Simulation summary

Formula & Symmetry & Functional & Result \\
\hline
Mg2Hg2SF6 & Fd-3m & r2SCAN + SOC & valence-band spin splitting 0.00 meV; spin-splitting coefficient αVB 0.00 eV Å; conduction-band spin splitting Δc 0.00 meV; conduction-band spin-splitting constant α 0.00 eV Å \\
F4 O2 Os1 Rb2 & C2/m & r²SCAN & magnitude of e²qQ/h at the O site 4.69 MHz; highest nuclear quadrupole resonance frequency of oxygen 1.41 MHz; main component Vzz of the EFG tensor at F 16.1 ×10²¹ V/m²; EFG asymmetry parameter η at the F site 0.19 \\
Fe7 Rh1 & Im-3m & r²SCAN & Fe-3d N(EF) per eV per Fe atom 0.73; Rh-4d N(EF) per eV per Rh atom 0.25 \\
K3 La3 Te8 U1 & R-3m & r2SCAN+rVV10 & atomic volume 40.3 Å3/atom \\
As2 Ga5 P1 S3 & Pmm2 & r²SCAN & B0 53 GPa \\
Ag1 In1 Zr1 & P-6m2 & r²SCAN & atomic volume 20.6 Å3/atom \\
Ca1 O7 P2 Pt1 & Imma & r²SCAN & formation energy per atom -2.31 eV/atom \\
Ac3 O8 Pu1 Rb4 & R-3m & r²SCAN & effective mass of conduction electrons within the a–b plane 0.45 mₑ; electron m* (∥ c) 0.56 mₑ \\
Cu1 K1 S3 Th1 & Cmcm & r²SCAN & occupied Th 5f band center relative to the valence band maximum -1.53 eV; S 3p orbital occupancy per atom 4.7; occupied S 3p band center relative to the valence band maximum -2.42 eV \\
Cl3 Cu1 H2 O2 Pb2 & I41/acd & r2SCAN+rVV10 & main component Vzz of the EFG tensor at Pb -28.0 ×10²¹ V/m²; EFG asymmetry parameter η at the Pb site 0.07; main component Vzz of the EFG tensor at Cu -2.01 ×10²¹ V/m²; EFG asymmetry parameter η at the Cu site 0.39; magnitude of e²qQ/h at the Cu site 10.7 MHz; highest nuclear quadrupole resonance frequency of copper 5.47 MHz \\
Fe2 Ir1 Rh9 & P4/mmm & r²SCAN & largest sphere-integrated spin magnetic moment 3.39 Bohr magnetons \\
Ag2 Ca1 S4 Te1 & Imma & r²SCAN & NN Te–S separation 2.66 Å; NN Ag–S separation 2.71 Å; NN Ca–S separation 2.78 Å \\